methylated amorphous SiO2 (a model of SiOCH), with 2.8 Si-CH3 and 1.4 OH per nm², reaction O-H* + RuCp2 → O-Ru(C5H5)* + CpH (RuCp2 = bis(cyclopentadienyl)ruthenium) at a full inhibitor layer of bis(dimethylamino)dimethylsilane (bound by SiMe2(NMe2)2 + H* → SiC4H12N* + C2H7N; 0.7 per nm²), 1.45 nm² cell | ωB97M-V//r2SCAN+rVV10 (remark: not checked against measurements; one patch of a glass that a learned potential made; the slab may have a lower form) | TS energy relative to separated reactants: 2.18 eV | E<sub>TS</sub> − E<sub>IS</sub>, with the adsorbed state as initial state (IS): 2.87 eV | increase in TS energy caused by the inhibitor, relative to the uninhibited surface, each at its best site: 0.53 eV | adsorbed-product state energy with respect to the isolated reactants: 1.25 eV | reaction energy from the separated reactants to the separated products: 2.60 eV
hydroxylated monoclinic ZrO<sub>2</sub>(-111) with 4.5 bridging OH nm⁻², reaction O-H* + Zr(NMe2)4 → O-Zr(NMe2)3* + HNMe2 (Zr(NMe2)4 = tetrakis(dimethylamido)zirconium) at a full inhibitor layer of bis(dimethylamino)dimethylsilane (bound by SiMe2(NMe2)2 + H* → SiC4H12N* + C2H7N; 2.3 per nm²), less one molecule per cell,, 1.33 nm² cell | rev-vdW-DF2//r2SCAN+rVV10 (remark: not checked against measurements) | TS energy relative to separated reactants: -1.09 eV | E<sub>TS</sub> − E<sub>IS</sub>, with the adsorbed state as initial state (IS): 0.48 eV | increase in TS energy caused by the inhibitor, relative to the uninhibited surface, each at its best site: 0.92 eV | adsorbed-product state energy with respect to the isolated reactants: -1.66 eV | reaction energy from the separated reactants to the separated products: -2.09 eV